Simulation summary

crystal; space group; system; functional; remark; result
monoclinic ordered Hf0.375Zr0.375Ti0.25N; Cm, no. 8; neutral Zr vacancy defect (Vac_Zr) (site 2 of 3), supercell of 48 atoms; DFT (r2SCAN); -; "mean outward relaxation of the nearest neighbours around the defect 0.072 Å; maximum atomic displacement in the host lattice 0.140 Å"
orthorhombic Pd4Cu5(010) surface; Immm, no. 71; film thickness 8.0 Å; HISS; doubtful: it includes the strain energy of another functional's geometry; γ_surf 1.7 J/m2
rhombohedral Y8SnSb3Te4; R-3m, no. 166; neutral Sb vacancy defect (Vac_Sb), supercell of 32 atoms; HISS; -; near-Fermi-level density of states (DOS, window half-width ≈ 0.4 eV) 0.338 states/eV per atom
cubic KNa2P(110) surface; Fm-3m, no. 225; film thickness 10.1 Å; DFT-LDA; -; ionization potential (IP) 2.2 eV
orthorhombic Mg2AgF5; Cmcm, no. 63; neutral O interstitial defect (O_i), supercell of 48 atoms; hybrid DFT (HSE06); doubtful; "calculated widest band gap in the vicinity of the Fermi level 2.546 eV; calculated HOMO-LUMO energy gap ΔE_HL 2.546 eV; total spin moment m_s of the cell 2 Bohr magnetons; maximum atom-resolved spin moment 1.226 Bohr magnetons"
orthorhombic Ba2SnBi2; Immm, no. 71; -; HISS; -; near-Fermi-level density of states (DOS, window half-width ≈ 0.2 eV) 0.326 states/eV per atom
monoclinic AgCd2GaS2Se2; Pm, no. 6; neutral Cd vacancy defect (Vac_Cd) (site 2 of 2), 32-atom supercell, referenced to the pure elements; SevenNet-0 (machine-learned potential); -; E_form 1.9 eV
monoclinic ordered Mg1.5Zn0.5SnO3; Pm, no. 6; -; DD-r2SCANH; -; "calculated widest band gap in the vicinity of the Fermi level 3.683 eV; calculated HOMO-LUMO energy gap ΔE_HL 3.683 eV"
monoclinic Sr3Ir2Ga4; C2/m, no. 12; La incorporated on the Sr sublattice (La_Sr) (15-fold site), 1 in every 12 substituted; PET-OMat-S (machine-learned potential); -; energy of substitution -0.6 eV
hexagonal ScPdP; P-62m, no. 189; -; DFT (PBEsol); -; E_form -1.3 eV/atom
orthorhombic ordered Mg0.5Zn0.5Se; Pna2_1, no. 33; -; PET-OMat-S (machine-learned potential); -; E_form -1.0 eV/atom
Te; P3121; (0001) surface, 6.0 Å film; DFT-LDA; -; γ_surf 0.3 J/m2